Q: What does r2SCAN+rVV10, averaged at 300 K give for F6LiNaTi in P312, No. 149?
A: The average effective mass of holes is 27.26 m0.

Q: What does r2SCAN+rVV10, averaged at 300 K give for F6Li2Pb in P-31m, No. 162?
A: The average effective mass of holes is 7.19 m0.

Task: estimate the r2SCAN+rVV10, averaged at 300 K result for ClGaO3Sn in R-3, No. 148.
Answer: average effective mass of holes 17.66 m0

Q: What does r2SCAN+rVV10, averaged at 300 K give for F6InSc in P2/c, No. 13?
A: The average effective mass of holes is 10.57 m0.

Task: estimate the r2SCAN+D4, averaged at 300 K result for Cd2Cl6Hg in P-1, No. 2.
Answer: average effective mass of holes 3.12 m0

Q: What does r2SCAN, averaged at 300 K give for BiClI2O6 in P-3, No. 147?
A: The average effective mass of holes is 7.23 m0.

Q: What does r2SCAN, averaged at 300 K give for InSnF3 in P4/nmm?
A: The average effective mass of holes is 2.06 m0.

Q: What does r2SCAN+rVV10, averaged at 300 K give for AsClF4 in P1, No. 1?
A: The average effective mass of holes is 6.98 m0.